Crystal & Space group & System & Functional & Remark & Result \\
\hline
clean NiSi(010) (Pnma setting, b the shortest axis) & - & O atom (bonded to C and Ti) of intact adsorbed Ti(OiPr)4, coverage 0.44 per nm² & r²SCAN ΔSCF on r²SCAN+rVV10 geometries & its lab check passed, but had no case like this; the thin slab distorts; the surface is metastable, as it has a lower form; partly dissociated, with a bond stretched by over 18% & binding energy of the O 1s photoemission line (zero at the Fermi level, calibrated using one measured line) 531.78 eV \\
trigonal niobium subnitride (Nb$_{2}$N) & P$\bar{3}$1m, no. 162 & Ga replacing Nb, rich limits set by the pure elements or spontaneous vacancies, ignoring other compounds & RPBE on r²SCAN geometries & not checked against measurements & dissolution energy of Ga from bulk Ga (Nb-rich) 2.17 eV; dissolution energy of Ga from bulk Ga (N-rich) 0.95 eV \\
the bcc W(110) / about 5 Å of melt-quenched TiN / bcc W(110) junction & - & the lowest in energy of 3 small samples, listed from the bottom up, close-packed rows parallel & PBEsol + spin-orbit coupling + Landauer transport & the same calculation in r2SCAN missed its lab check on sharp joins of pure metals; a learned potential made the glass; the film has reacted with the leads & RA product 3.45 fΩ m²; mean electron reflectivity 71.9 %; ballistic Landauer conductance per unit area 0.2085 ×10¹⁵ S/m² \\
CHNH* → CH* + NH* on the Sc/Si-terminated ScSi(010) surface (lattice parameters c < a < b) & - & - & harmonic transition-state theory on r²SCAN+rVV10//rev-vdW-DF2 & the same calculation in rev-vdW-DF2 missed its lab check on barriers & lg(k$_{fwd}$/s⁻¹) at 200 °C 0.6; lg(k$_{fwd}$/s⁻¹) at 300 °C 2.8; lg(k$_{fwd}$/s⁻¹) at 400 °C 4.4; common logarithm of the rate constant of the back reaction in s⁻¹ per site, at 300 °C and unit coverages 0.6 \\
Sr,W co-doped antipolar orthorhombic Pbca HfO$_{2}$ with 6.25% Sr and 6.25% W on the cation sites & - & stress-free, one quasi-random Hf28Sr2W2O64 cell & DFT (LDA) & not checked against measurements & shortest pseudocubic lattice parameter 4.980 Å; pseudocubic lattice parameter b$_{pc}$, with a$_{pc}$ ≤ b$_{pc}$ ≤ c$_{pc}$ 5.030 Å; longest pseudocubic lattice constant 5.185 Å \\
Ta(CH$_{3}$O)$_{5}$(NH$_{2}$)* → Ta(CH$_{3}$O)$_{4}$(NH$_{2}$)* + CH$_{3}$O* on the N-terminated ε-TaN(10$\bar{1}$1) surface & - & - & r²SCAN+rVV10//rev-vdW-DF2 & this method puts whole depositions too far uphill; a bond is so stretched that an adsorbate may be little more than its pieces & reaction energy for separately adsorbed reactants and products -2.07 eV \\
aqueous [Mo(C5H7O2)(H2O)4]²⁺ & - & octahedral, quartet, ligand bound by 2 carbonyl O; ligand, in any protonation state: acetylacetonate & ωB97M-V/SMD//B3LYP-D4 with no outer waters & - & IAO-derived charge on the molybdenum atom 1.53 e; intrinsic atomic orbital charge on the acetylacetonate ligand -0.35 e; mean net charge per inner-sphere water molecule in the intrinsic atomic orbital basis 0.20 e; IAO partial charge of the most positively charged hydrogen atom 0.449 e; spin population on Mo 2.83 \\
Si$_{0.5}$Ge$_{0.5}$(100) surface with OH on the Si atom and H on the Ge atom of every dimer, on alternating sides of the dimer row & - & etch step (*Ge)2(*GeH)Si(OH) + H2O(g) → (*Ge)2Si(OH)2 + *GeH2 (H2O breaking the Si-Ge dimer bond), at the Si that starts bonded to O at 1.66, Ge at 2.39, Ge at 2.39 and Ge at 2.46 Å, whose 2.46 Å bond breaks, 1.22 nm² cell & rev-vdW-DF2//r²SCAN+rVV10 & r2SCAN+rVV10 missed its lab check on barriers; one random arrangement of the alloy & activation energy E$_{a}$ with respect to the adsorbed reactant state 1.24 eV; transition state energy E$_{TS}$ referenced to the free reactants 0.66 eV; E$_{a}$,rev 1.48 eV \\
a single Ta adatom at a close-packed step of Rh(100) & - & - & transition-state theory on RPBE with PBEsol's prefactor & the same calculation in r2SCAN+rVV10 missed its lab check on barriers & edge-diffusion jump rate per path along the base of the step at 25 °C 0.030 s⁻¹; edge-diffusion jump rate per path along the base of the step at 100 °C 20 s⁻¹; edge-diffusion jump rate per path along the base of the step at 250 °C 33000 s⁻¹; edge-diffusion jump rate per path along the base of the step at 400 °C 2e+06 s⁻¹ \\
bare (111)-oriented aluminum surface & - & Si atom (bonded to 3 H and N) of intact adsorbed SiH3(NMe2), coverage 0.91 per nm² & PBEsol ΔSCF on r²SCAN+rVV10 geometries & not checked against measurements & core-level Si 2p3/2 binding-energy shift (relative to Si bonded to 3 H and N in gaseous SiH3(NMe2), after adding the adsorbate-free surface's work function) -0.93 eV \\
a-SiO$_{2}$ at a surface coverage of 4.1 OH/nm² & - & reaction O-H* + O-Si(OH)3* → (O)2Si(OH)2* + H2O (condensation; following O-H* + SiCl4 → O-SiCl3* + HCl and then O-SiCl3* + H2O → O-SiCl2(OH)* + HCl and then O-SiCl2(OH)* + H2O → O-SiCl(OH)2* + HCl and then O-SiCl(OH)2* + H2O → O-Si(OH)3* + HCl; the grafted Si is bonded to one O of the surface), 1.45 nm² cell & r²SCAN+rVV10 & one patch of a glass that a learned potential made & zero-point correction to the activation barrier 0.02 eV; change in zero-point energy on reaction to the separated products -0.12 eV \\
an intermediate of the gas-phase abstraction Ta(CH3)3Cl2 + SiCl3 → Ta(CH3)3Cl + SiCl4 & - & doublet, with both the old and the new bonds, off the path & ωB97M-V//ωB97X-D3(BJ) & not checked against measurements; strong spin-orbit coupling is left out & H − H(separated reactants) at 298 K -19.4 kJ/mol \\